First-principles data

scandium-doped Hf$_{0.5}$Zr$_{0.5}$O$_{2}$ in the polar Pca2_1 phase, Sc on 12.5% of cation sites with compensating V_O on 3.12% of O sites, stress-free, one quasi-random Hf14Zr14Sc4O62 cell, uniform polarization reversal with the polar and spacer layers swapping roles by DFT (r2SCAN) (remark: the same calculation in r2SCAN+rVV10 missed its lab check; real films switch at far lower fields) => intrinsic coercive field for forward switching, from the steepest slope of the energy path 6.2 MV/cm, intrinsic coercive field for backward switching, from the steepest slope of the energy path 4.1 MV/cm
amorphous Al$_{2}$O$_{3}$ surface carrying 7.2 × 10¹⁴ OH/cm², band of the O-H stretch of OH bonded to Al (one mode per cell) at the reacting site before the step O-H* + SiMe3(NMe2) → O-SiMe3* + HNMe2, 1.1 nm² cell by r2SCAN+rVV10 (remark: not checked against measurements; one small patch, and a learned potential made the glass) => IR intensity per cell from the dynamic dipole normal to the surface 6.0 km/mol